DFT results

r2SCAN gives Ca2Ga2Te (space group #166) an E_f of -1.1 eV per atom. r2SCAN+rVV10 gives ZrOS (space group Pnma) an E_f of -2.8 eV per atom. r2SCAN+rVV10 gives K4Sn23 (space group #217) (no spin) an E_f of -0.1 eV per atom. PBEsol gives Li2AuN (space group #216) an E_f of 0.3 eV per atom. PBE0 predicts that RbHTeO3 (space group #1) has an E_f of -1.2 eV per atom. PBEsol predicts that rocksalt YN has an E_f of -1.8 eV per atom. When it is measured, the formation enthalpy is -71.5 kcal/mol (fcc, 298 K). r2SCAN gives K2GaPb6 (space group #164) an E_f of -0.2 eV per atom. HSE06 predicts that LuAsO4 (space group #88) has an E_f of -2.4 eV per atom. r2SCAN gives Dy4Ge3Se3S9 (space group #161) an E_f of -1.4 eV per atom. r2SCAN predicts that Ba3Ir4 (space group R-3m) has an E_f of -0.2 eV per atom. r2SCAN predicts that NaCu2S2 (space group #160) has an E_f of -0.6 eV per atom. r2SCAN gives NaAgSc2S4 (space group #12) an E_f of -1.7 eV per atom. r2SCAN+rVV10 predicts that Rb3KAuCl3 (space group #38) has an E_f of -1.7 eV per atom. r2SCAN predicts that SrMgSi (space group #62) has an E_f of -0.5 eV per atom. r2SCAN+rVV10 gives YSc2Se3Cl3 (space group #13) an E_f of -2.3 eV per atom. r2SCAN gives BaLa2ON2 (space group Cm) an E_f of -1.9 eV per atom. r2SCAN gives Ca(SCN)2 (space group #71) an E_f of -0.5 eV per atom. r2SCAN predicts that Tl2Sn (space group #139) has an E_f of 0.1 eV per atom. r2SCAN+rVV10 gives Ag2ZnCl6 (space group C2/m) an E_f of -0.8 eV per atom. r2SCAN predicts that NbNi6Sb (space group #187) has an E_f of -0.1 eV per atom. r2SCAN gives monoclinic Na3YCl6 (space group P21/c) an E_f of -2.3 eV per atom. r2SCAN gives Hf2Nb4Ag (space group #139) an E_f of 0.0 eV per atom. r2SCAN predicts that ThRhAlSi (space group Cmcm) has an E_f of -0.9 eV per atom. r2SCAN gives ScNb3Ru4 (space group #229) an E_f of -0.4 eV per atom.